CsTlI4 [P21/c], Cl substituting for I (3-fold site), 1 in 16 by DSH -> theoretical energy gap between occupied and unoccupied states 3.081 eV
KRhF6 [R-3], (11-20) surface, 7.5 Å film by HSE12s -> maximum spin magnetic moment on a single atom 1.286 μB
TaWS2Se2 [No. 8], 2D slab, 3-layer-thick film by optB88-vdW -> DOS near EF (about ±0.2 eV) 0.484 states/eV per atom
(110) Nb5WMn4 surface [No. 123], film 8.7 angstroms in thickness by r²SCAN+rVV10 -> magnetization M 0.6 μB per atom
LaAl3Ge2 [No. 194], Zn_Al defect (7-fold site), site fraction 1/18 by GGA-PBEsol -> substitution energy E_sub 0.0 eV
RuRh2 [I4/mmm], neutral Ru vacancy, 27-atom cell, Ru-rich by PET-OMat-S (machine-learned potential) -> E_f 2.2 eV
(010) Li2NbO3 surface [No. 12], film 8.8 angstroms in thickness by GGA-PBEsol -> valence band maximum below the vacuum level 4.1 eV
(100) Pt4Cu3Al surface [No. 12], film 5.9 angstroms in thickness by HSE -> theoretical bandgap energy 0.0 eV
CuGa2Te4 [P-42m], neutral Ga-on-Cu antisite, 28-atom cell by DFT-LDA -> DOS near EF (about ±0.4 eV) 0.344 states/eV per atom
(001) RhPt3In surface [No. 63], film 3.9 angstroms in thickness by HSE12 (remark: doubtful: it includes the strain energy of another functional's geometry) -> surface formation energy 1.9 J m-2
wurtzstannite copper zinc silicon selenide, Cr_Si defect, site fraction 1/4 by GGA-PBEsol -> net magnetic moment of the simulation cell (spin only) 2 μB, maximum spin magnetic moment on a single atom 2.185 μB
SiC2N4 [No. 224] by HSE (remark: doubtful: two programs disagree under PBEsol) -> enthalpy of formation -0.2 eV per atom
SrIr2In2 [I4/mmm], (100) surface, 4.5 Å film by DFT-LDA (remark: doubtful) -> DOS near EF (about ±0.2 eV) 0.631 states/eV per atom
lithium manganese dioxide [No. 70], Pb_Li defect, site fraction 1/8 by BLYP -> net magnetic moment of the simulation cell (spin only) 1 μB, maximum spin magnetic moment on a single atom 4.321 μB
Ir4Zn3Si [No. 139], In_Zn defect (14-fold site), site fraction 1/12 by SOGGA -> DOS near EF (about ±0.4 eV) 0.286 states/eV per atom
Y5Bi4Se [I4/m] by PET-OMAD-S (machine-learned potential) -> enthalpy of formation -1.1 eV per atom
CdAl4P4Se [R3m], neutral Al-on-P antisite (site 1 of 4), 40-atom cell by GGA-PBEsol (remark: doubtful) -> net magnetic moment of the simulation cell (spin only) 0.222 μB, maximum spin magnetic moment on a single atom 0.038 μB
Fe5Rh [No. 12] by MACE-MPA-0 (machine-learned potential) -> bulk modulus 188 GPa
alpha-elemental magnesium by r²SCAN -> DOS near EF (about ±0.4 eV) 0.355 states/eV per atom
(110) SrMg4 surface [No. 87], film 10.2 angstroms in thickness by HSE (remark: doubtful: it includes the strain energy of another functional's geometry) -> surface formation energy 0.7 J m-2
Zr2NiAu3Al2 [No. 156] by HSE -> enthalpy of formation -0.6 eV per atom
Pd2Au2AgCu2 [No. 12] by EAM (force field) -> shear modulus (VRH average) 37.58 GPa, VRH-averaged elastic modulus E 104.2 GPa, Poisson's ratio (Voigt–Reuss–Hill average) 0.387, longitudinal acoustic velocity (polycrystalline average) 3.897 km s⁻¹, speed of sound (shear waves, polycrystal) 1.676 km s⁻¹, ΘD (elastic) 229.0 K
(10-10) ZrOsAs surface [No. 189], film 22.7 angstroms in thickness by HSE -> theoretical bandgap energy 0.0 eV; vs experiment: bulk ZrOsAs (C22 (Fe2P type), P-62m): band gap = 0 eV (a metal, no gap)
Ti10ZnSb5 [No. 5], V_Sb⁰ defect (next to 10 Ti), 32-atom cell, chemical potentials of the pure elements by DFT-LDA (remark: doubtful: it includes the strain energy of another functional's geometry) -> E_f 4.6 eV